Calculated properties

Within transition-state theory on rev-vdW-DF2//r²SCAN+rVV10, MoO2Cl2 adsorbed on a full inhibitor layer of aniline (bound by aniline → C6H6N* + H*; 1.7 per nm²) on HfO2 (amorphous, bare surface) (in-plane cell area 1.19 nm², pressure of the gas 10 Pa) (remark: not checked against measurements; one patch of a glass that a learned potential made; with estimated vibrations) is found to have a log10 of the equilibrium fractional coverage of the molecular (non-dissociated) precursor state at 400 °C, ignoring its reactions of -4.1.
Within transition-state theory on optB88-vdW//r²SCAN+rVV10, (1-ethyl-1,4-cyclohexadiene)(ethylbenzene)ruthenium adsorbed on a full inhibitor layer of 3-hexyne (bound by hexyne → C6H9* + ½ H2; 2.7 per nm²), less one molecule per cell, on clean Cu(111) surface (in-plane cell area 1.48 nm², pressure of the gas 10 Pa) (remark: not checked against measurements; with estimated vibrations) is found to have a log10 of the equilibrium fractional coverage of the molecular (non-dissociated) precursor state at 250 °C, ignoring its reactions of -3.8.
H2 adsorbed on TiN(111), with a full layer of O in the places of the next N, and H on one O in three, carrying the product of O-H* + MoCp2H2 → O-MoH(C5H5)2* + H2 (0.93 nm² cell, gas at 10 Pa) was studied in transition-state theory on rev-vdW-DF2//r²SCAN+rVV10 (remark: not checked against measurements; the precursor's own reaction is doubtful; the reference surface relaxed to a lower form), where its log10 of the equilibrium fractional coverage of the molecular (non-dissociated) precursor state at 250 °C, ignoring its reactions equals -7.9.
Within transition-state theory on optB88-vdW//r²SCAN+rVV10, TaCl5 adsorbed on a full inhibitor layer of (dimethylamino)trimethylsilane (bound by SiMe3(NMe2) → SiC5H14N* + ½ H2; 1.9 per nm²), less one molecule per cell, on clean Ru(0001) surface (in-plane cell area 1.57 nm², pressure of the gas 10 Pa) (remark: not checked against measurements; with estimated vibrations) is found to have a log10 of the equilibrium fractional coverage of the molecular (non-dissociated) precursor state at 400 °C, ignoring its reactions of 0.0.
Tetrakis(dimethylamido)molybdenum adsorbed on a full inhibitor layer of butanethiol (bound by BuSH → C4H9S* + ½ H2; 6.1 per nm²), less one molecule per cell, on clean W(110) surface (in-plane cell area 1.48 nm², pressure of the gas 10 Pa) was studied in transition-state theory on rev-vdW-DF2//r²SCAN+rVV10 (remark: not checked against measurements; the reference layer relaxed to a lower form; with estimated vibrations), where its log10 of the equilibrium fractional coverage of the molecular (non-dissociated) precursor state at 250 °C, ignoring its reactions equals -10.7.
Within transition-state theory on HSE06-D3(BJ)//r²SCAN+rVV10, MoO2Cl2 adsorbed on a full inhibitor layer of (dimethylamino)dimethyl(3,3,3-trifluoropropyl)silane (bound by SiMe2(C2H4CF3)(NMe2) + H* → SiC5H10F3* + C2H7N; 1.8 per nm²), less one molecule per cell, on amorphous Al2O3 with 7.2 OH per nm² (1.11 nm² cell, gas at 10 Pa) (remark: not checked against measurements; one patch of a glass that a learned potential made; the slab has a lower form; with estimated vibrations) is found to have a log10 of the equilibrium fractional coverage of the molecular (non-dissociated) precursor state at 400 °C, ignoring its reactions of -1.6.
Methoxo(methyl)bis(methylcyclopentadienyl)hafnium adsorbed on amorphous Si3N4 with 4.3 F and 4.3 NH per nm² (1.16 nm² cell, gas at 10 Pa) was studied in transition-state theory on HSE06-D3(BJ)//r²SCAN+rVV10 (remark: not checked against measurements; one patch of a glass that a learned potential made; the slab has a lower form), where its log10 of the equilibrium fractional coverage of the molecular (non-dissociated) precursor state at 250 °C, ignoring its reactions equals -4.7.
Tris(dimethylamino)silane adsorbed on a full inhibitor layer of (dimethylamino)trimethylsilane (bound by SiMe3(NMe2) + H* → SiC3H9* + C2H7N; 0.7 per nm²) on methylated amorphous SiO2 as a model for SiOCH, with 2.8 Si–CH3 nm⁻² and 1.4 OH nm⁻² (in-plane cell area 1.45 nm², pressure of the gas 10 Pa) was studied in transition-state theory on r²SCAN+rVV10 (remark: not checked against measurements; one patch of a glass that a learned potential made; the slab may have a lower form; with estimated vibrations), where its log10 of the equilibrium fractional coverage of the molecular (non-dissociated) precursor state at 250 °C, ignoring its reactions equals -8.1.
Within transition-state theory on rev-vdW-DF2//r²SCAN+rVV10, H2 adsorbed on amorphous WO3 with 4.1 OH per nm² (a model of tungsten's native oxide), carrying the product of O-H* + Ru(dmpd)2 → O-Ru(dmpd)* + Hdmpd (1.46 nm² cell, gas at 10 Pa) (remark: not checked against measurements; one patch of a glass that a learned potential made; the precursor's own reaction is doubtful) is found to have a log10 of the equilibrium fractional coverage of the molecular (non-dissociated) precursor state at 250 °C, ignoring its reactions of -7.0.